LAK on r2SCAN geometries gives an O atom (bonded to 3 In; 3.58 Å from the defect) at an O vacancy (charge +2; the missing O was bonded to 3 In and 1 Zn; nearest metals In at 2.0 Å, Zn at 2.4 Å, In at 2.5 Å, In at 2.6 Å and Zn at 3.2 Å) in amorphous In-Zn oxide (In:Zn = 2:1) (remark: such values missed their lab check; a learned potential made the glass) a quadrupole coupling C_Q of ¹⁷O of 5.03 MHz.
optB88-vdW//rev-vdW-DF2 gives an adlayer of CN on Al-terminated NiAl(100) (1.0 nm² cell) (remark: not checked against measurements) a mean formation energy per adsorbate (9.0 per nm², against CH4(g), NH3(g) and H2(g)) of 2.00 eV.